| compound | symmetry | case | expt. | theory | result |
|---|---|---|---|---|---|
| MoSeTe | Cm | -1.5% biaxial strain parallel to (100) | - | DFT-LDA | energy relative to the unstrained cell 6.189 meV/atom; mean in-plane stress, positive in tension -3.029 GPa |
| Pd6Sc3Lu2Y | Immm | ε_[001] = -1%, uniaxial | - | HISS | density of states within about 0.4 eV of the Fermi level 0.472 states/eV per atom |
| Zr3B2 | P4/mbm | - | - | r2SCAN+SOC | volume 15.2 Å³/atom |
| V2SiP2S2 | P-6m2 | - | - | DFT-LDA | volume 15.6 Å³/atom |
| Cd2Si2PAs3 | C2 | P1 order with 67% unlike pairs | - | GGA-PBEsol | energy relative to the C2 order -0.006 meV/atom |
| tetrataenite (NiFe) | - | pressure: 2 GPa | - | r²SCAN | lowest optical phonon at the zone centre (negative if imaginary) 213.5 cm⁻¹ |
| VZrHf2N4 | Pmmm | lattice parameters set to Hf2ZrTiN4 values | - | r2SCAN+rVV10 | density of states within about 0.2 eV of the Fermi level 0.289 states/eV per atom; spin polarisation near the Fermi level 2.32 %; largest spin moment on one atom 2.082 μB |
| Sn3Np | P4/mmm | - | Sn3Np (AuCu3 type, Pm-3m): ordered moment = 0.3 μB (for Np, Mössbauer resonance) | r²SCAN | density of states within about 0.4 eV of the Fermi level 0.678 states/eV per atom; largest spin moment on one atom 3.913 μB |